Computed values

According to r2SCAN, P as a dilute alloying solute in BaTiCuAs2 (space group I-4m2, tetragonal) (remark: it replaces As) has a change of volume of -3.4 Å³ per solute atom. According to r2SCAN, the (110) facet of AuBe5-type ZrCu5 (terminated by 2 Cu over ZrCu3) has a work function of 4.5 eV. According to r²SCAN+rVV10 with HSE06 band edges, interstitial Sn in α-SnSe (space group Pnma) (remark: further charges may be stable) has a unpaired electrons (charge +4) of 0.00, a unpaired electrons (charge +3) of 1, a unpaired electrons (charge +2) of 0.00 and a unpaired electrons (charge 0) of 0.00. At the r2SCAN level, the (011) surface of Hf3B4 (space group Immm) (ending in Hf over Hf and B) shows a work function of 3.7 eV. According to r²SCAN with HSE06 band edges, a substitutional B impurity at the Zr site in ferroelectric orthorhombic zirconia (in the growth that favours it most) has a formation energy with Fermi level in mid gap of 1.55 eV. At the r2SCAN level, a random solid solution of Sc0.25Hf0.75CoGe (space group Pnma, orthorhombic) shows a formation energy of -0.6 eV/atom. At the r²SCAN+rVV10 with HSE06 band edges level, interstitial Bi in bismuth telluroiodide (space group P2_1/m, monoclinic) (in equilibrium with the phases into which the crystal would decompose) (remark: further charges may be stable; From another starting structure this defect rearranged the whole cell, so a lower form exists, its energies are upper limits, and its levels may be wrong) shows a formation energy with Fermi level at valence band top (charge +3) of -1.39 eV. According to HSE06, a substitutional F impurity at the Se site in Be2SeS (space group I-42d, tetragonal) has a transition level above valence band (+1/0) of 3.10 eV, a transition level below conduction band (+1/0) of 0.59 eV, a transition level above valence band (0/-1) of 3.19 eV and a transition level below conduction band (0/-1) of 0.51 eV. At the r2SCAN level, the (100) facet of aluminum vanadate (space group C2/m, monoclinic) (terminated by O over V, from the bulk band edges) shows an electron affinity of 7.0 eV. According to r2SCAN, the (001) facet of BaGa4 (space group I4/mmm, tetragonal) (terminated by Ba over Ga) has a work function of 1.9 eV. At the r²SCAN+rVV10 with HSE06 band edges level, a substitutional Si impurity at the Ga site in InGaAlSb3 (space group Imm2, orthorhombic) shows a transition level above valence band (+1/0) of 0.94 eV and a transition level below conduction band (+1/0) of 0.01 eV. At the r2SCAN level, the Zn-Se pair (Zn_{In}–Se_{P}) in zinc-blende indium phosphide (space group F-43m, cubic) shows a binding energy (positive if they attract) (Se_P(+1) + Zn_In(-1) → Se_P–Zn_In(0)) of 0.44 eV.